Computed values

With DFT-PBEsol, we obtain for O substituting for N in Zr3CN2 (I4/mmm) (25% O) an electronic DOS in a window of about ±0.4 eV centered on the Fermi energy of 0.279 states/eV per atom.
With DFT-PBEsol, we obtain for the (110) surface of CdO (Fm-3m) (11.8 Å film) (remark: doubtful: it includes the strain energy of another functional's geometry) a γ_surf of 1.35 J m⁻². In experiments on CdO (Fm-3m), the mean surface energy is 0.5 J/m² (rough surface enthalpy from heat of dissolution of powder, heat of solution calorimetry).
Calculations on the (10-10) facet of w-BN (6.6 Å film) with DFT-PBE yield an ionisation energy of 5.67 eV.
Calculations on the (100) facet of Al2Ga3As5 (Imm2, No. 44) (8.1 Å film) with rSCAN yield a conduction band minimum below the vacuum level of 4.04 eV.
Calculations on the (11-20) facet of AlBN2 (R3m, No. 160) (4.3 Å film) with rSCAN yield an ionisation energy of 5.04 eV.
Calculations on a (11-20) film of MgSiAs2 (about 10 Å thick (on the ordered crystal's own axes), with P for the outermost As) with DFT-HSE06 yield a computed lowest direct band-gap energy E_dir of 1.047 eV.
Calculations on a slab cut parallel to the (111) plane of Zr (about 10 Å thick, with Ti for the outermost Zr) with PW91 yield an electronic DOS in a window of about ±0.2 eV centered on the Fermi energy of 1.538 states/eV per atom, a spin polarisation in the vicinity of the Fermi level of 27.73 % and a largest on-site spin moment of 1.320 Bohr magnetons.
With DFT-PBEsol, we obtain for substitutional In on the Pb site (In_Pb) (site 6 of 6) in Pb6SSe3Te2 (P3m1, No. 156) (1 in 18) (remark: doubtful: the moment doesn't fit the electron count, so bands are partly filled on this k-mesh) a computed largest gap near EF of 0.240 eV and a computed highest occupied to lowest unoccupied eigenvalue gap of 0.000 eV.
Calculations on the (10-10) surface of HfZr2CN2 (P-3m1) (8.4 Å film) with DFT-r2SCAN (remark: doubtful: it includes the strain energy of another functional's geometry) yield a γ_surf of 2.82 J m⁻².
Calculations on a freestanding sheet of VHfS4 (C2/m, No. 12) (1 layer) with DFT-r2SCAN yield an electronic DOS in a window of about ±0.2 eV centered on the Fermi energy of 0.284 states/eV per atom, a spin polarisation in the vicinity of the Fermi level of 89.70 % and a largest on-site spin moment of 1.141 Bohr magnetons.
Calculations on a slab cut parallel to the (010) plane of GaLi2 (about 9 Å thick) with DFT-PBE yield a work function Φ of 3.54 eV.
With WC, we obtain for Cs2BrI (P4/mmm, No. 123) (remark: doubtful) a direction-averaged hole mass mh (harmonic mean) of 1.207 m₀.
Calculations on the (101) facet of Ta2Be (I4/mcm, No. 140) (3.8 Å film) with DFT-PBEsol yield an avg. NN distance rNN of 2.417 Å, a film thickness t from the outermost nuclear positions of 2.132 Å and a minimum atomic pair distance r_min of 2.272 Å.
With HSE06@PBE, we obtain for the (010) facet of GeSiO4 (P21/c, No. 14) (4.3 Å film) a computed lowest direct band-gap energy E_dir of 5.009 eV.
With HSE03, we obtain for a freestanding sheet of GaInSe2 (P-3m1, No. 164) (3 layers) (remark: doubtful) a conduction band minimum below the vacuum level of 4.35 eV.
With vdW-DF-cx, we obtain for a neutral Al vacancy (V_Al) (site 1 of 3) in Al5Ag2 (R-3m, No. 166) (28-atom cell, Al-rich) (remark: doubtful: it includes the strain energy of another functional's geometry) a formation energy of 0.84 eV.